First-principles data

Q: What does r2SCAN give for a (210)-oriented surface of cubic PbMg$_{7}$Sc$_{16}$O$_{32}$ (P$\bar{4}$3m) (remark: perhaps lowered by a distortion)?
A: The E$_{surf}$ is 1.55 J/m^2.

Q: What does r2SCAN give for the (120) surface of Ag8BiCd16Ga7S32 (Cm)?
A: The E$_{surf}$ is 0.41 J/m^2.

Task: estimate the r²SCAN+rVV10 result for a (103)-oriented surface of tetragonal CaNb$_{2}$Ir$_{2}$ (I4/mmm).
Answer: E$_{surf}$ 2.05 J/m^2

Task: estimate the r2SCAN result for a (11$\bar{2}$0)-oriented surface of hexagonal LuPt$_{2}$B (P6$_{2}$22).
Answer: E$_{surf}$ 1.84 J/m^2

Task: estimate the r2SCAN result for the (130) surface of Pt3Si2 (Cmcm).
Answer: E$_{surf}$ 1.14 J/m^2

Task: estimate the r2SCAN result for the (100) surface of AgZn2O(BO3) (P21/c) (remark: perhaps lowered by a distortion).
Answer: E$_{surf}$ 0.78 J/m^2

Q: What does r2SCAN give for the (150) surface of ScSeF (Cmcm)?
A: The E$_{surf}$ is 0.48 J/m^2.

Task: estimate the r2SCAN result for the (100) surface of ZrSi2O6 (C2/c).
Answer: E$_{surf}$ 1.04 J/m^2

Q: What does r2SCAN give for a (1$\bar{1}$0)-oriented surface of triclinic V$_{2}$Mo$_{13}$ (P$\bar{1}$)?
A: The E$_{surf}$ is 3.19 J/m^2.

Q: What does r2SCAN give for the (11-2) surface of Lu2ZrO5 (C2/c)?
A: The E$_{surf}$ is 1.23 J/m^2.

Task: estimate the PBEsol result for a (112)-oriented surface of tetragonal LaOsGe$_{3}$ (I4mm).
Answer: E$_{surf}$ 1.35 J/m^2

Q: What does r2SCAN give for a (10$\bar{1}$0)-oriented surface of hexagonal NdNiAl (P$\bar{6}$2m) (spin-unpolarized)?
A: The E$_{surf}$ is 1.35 J/m^2.